Computed values

clean m-WO3(001) surface with an adsorbed Ir_4 cluster, unreacted with the surface
functional: HSE06+D3(BJ)//r2SCAN+rVV10
remark: the same calculation in r2SCAN+rVV10 missed its lab check; the program warned about an electronic state
energy difference between heaped or upright and flat-lying structures (former minus latter): 0.70 eV

Fe6 cluster adsorbed on clean MgO(100), unreacted with the surface
functional: rev-vdW-DF2
remark: the same calculation in r2SCAN+rVV10 missed its lab check; the flat form isn't level
energy difference between heaped or upright and flat-lying structures (former minus latter): -1.88 eV

SiO2(101)-supported Rh_6 (α-cristobalite phase, 2.4 –OSiMe3 and 2.4 –OH per nm² of surface), unreacted with the surface
functional: r2SCAN+rVV10
remark: this method missed its lab check; may include a change of the surface itself; an atom lies within the surface; rests on an intact structure that is metastable against reacting with the surface; the flat form isn't level
energy difference between heaped or upright and flat-lying structures (former minus latter): -1.85 eV

a 4-atom Bi cluster on bare rutile TiO2(110), unreacted with the surface
functional: rev-vdW-DF2
remark: the same calculation in r2SCAN+rVV10 missed its lab check; depends on the slab's thickness
energy difference between heaped or upright and flat-lying structures (former minus latter): -0.77 eV

a 2-atom Sb cluster on bare NiAl(110), unreacted with the surface
functional: r2SCAN+rVV10
remark: this method missed its lab check
energy difference between heaped or upright and flat-lying structures (former minus latter): 2.84 eV